Simulation summary

Pt2S3Se in P2_1/m by r2SCAN+D3(BJ) -> average volume per atom 19.4 Å³ per atom
MgHgPbSiP4 in I-4 by PET-OMAD-S+D3(BJ) (machine-learned potential) -> bulk elastic modulus 70 GPa
MgTl2SiSe4 in I-42m by DFT (r2SCAN) -> crystallographic density Dx 5.973 g/cm³, nearest-neighbor distance averaged over all atoms 2.578 Å, lattice parameter a 8.128 Å, cell parameter along the c axis 6.539 Å, average distance d_avg from Se to the 2 nearest atoms 2.449 Å
Sc2CoAl3 in P6_3/mmc, neutral Al_{Co}, supercell size: 36 atoms by AM05 -> density of states within about 0.4 eV of the Fermi energy 0.757 states/eV per atom
TaWS4 in Pmmn, sheet, 1L by MACE-MPA-0 (machine-learned potential) (remark: doubtful: it includes the strain energy of another functional's geometry) -> ΔEf -0.94 eV per atom
Ni2Zn2Ge in P-3m1, (10-10) facet, film thickness 3.4 Å by PBEsol+DMFT -> maximum PM-phase persistent d-shell moment 0.054 μ_B, max. d-shell μ_inst 0.923 μ_B, QP mass enhancement 1.193
Ti3NbGe5Si3 in P2 by DFT (r2SCAN) -> lattice parameter a 4.933 Å, cell parameter along the b axis 8.490 Å, cell parameter along the c axis 5.008 Å
YRh3P in I4mm, (100) facet, film thickness 3.9 Å by hybrid DFT (HSE06) -> computed bandgap 0.00 eV
Cd5ZnSe2Te4 in P3m1, Sb_{Te} (site 2 of 4), substituted fraction x = 1/16 by DFT-PBEsol (remark: doubtful: the moment doesn't fit the electron count, so bands are partly filled on this k-mesh) -> net spin magnetisation per cell 0.556 μ_B, highest spin moment of any atom 0.116 μ_B
In4NAs3 in P-4m2, C_{N}, substituted fraction x = 1/4 by r2SCAN+D3(BJ)-ATM -> computed electronic gap between occupied and empty levels 0.000 eV
MgSc2SnO6 in P-3m1, (10-10) surface, 5.8 Å film by HSEsol -> VBM depth below vacuum 6.43 eV
InGa5PAs5 in P2 by CAM-B3LYP -> computed largest eigenvalue gap in the neighborhood of the Fermi level 3.548 eV, computed electronic gap between occupied and empty levels 3.548 eV
Ba2UMnO6 in Fm-3m by hybrid DFT (HSE06) -> magnetization M 0.50 Bohr magnetons per atom
TiCoSi in P4/nmm, neutral Ti_{Si}, supercell size: 24 atoms by HSEsol -> density of states within about 0.4 eV of the Fermi energy 0.510 states/eV per atom
Hf3Cu4Si2 in P-62m, (10-10) facet, film thickness 16.2 Å by hybrid DFT (HSE06) -> computed bandgap 0.00 eV
InCrS3 in Cmc2_1, sheet, 1L by hybrid DFT (HSE06) (remark: doubtful: it includes the strain energy of another functional's geometry) -> ΔEf -0.80 eV per atom
orthorhombic ZnSiN2, Pt_{Zn}, substituted fraction x = 1/8 by TPSS -> net spin magnetisation per cell 2 μ_B, highest spin moment of any atom 1.044 μ_B
Sc3RhGa3Si2 in P31m, Mg_{Sc}, substituted fraction x = 1/9 by DFT-PBEsol -> substitution energy 1.48 eV
AgAsO3 in C2/m, (110) surface, 16.3 Å film by DFT (r2SCAN) (remark: doubtful: it includes the strain energy of another functional's geometry) -> surface energy γ 0.72 J/m2
Cu2Ti3O8 in C2/m, Zr_{Ti} (site 1 of 2), substituted fraction x = 1/6 by DFT-PBEsol (remark: not the ground state) -> substitution energy -0.25 eV
NbNiTe5 in Cmcm, sheet, 2 layers by HSE06+D3(BJ) (remark: doubtful) -> density of states within about 0.2 eV of the Fermi energy 0.196 states/eV per atom
CaO3, (010) film, ≈9 Å thick, O → S substitution at the outermost O sites by v2-sregTM -> VBM depth below vacuum 6.20 eV
KNa2P in Pmmn, (010) surface, 6.4 Å film by hybrid DFT (HSE06) -> nearest-neighbor distance averaged over all atoms 2.956 Å, distance between the top and bottom atomic planes of the slab 5.699 Å, minimum distance between any two atoms 2.828 Å
Al4Ga3B3P8As2 in Cm by DFT (r2SCAN) -> crystallographic density Dx 3.455 g/cm³, nearest-neighbor distance averaged over all atoms 2.198 Å, lattice parameter a 30.39 Å, cell parameter along the b axis 3.673 Å, cell parameter along the c axis 6.443 Å, conventional unit-cell parameter β 92.95 degrees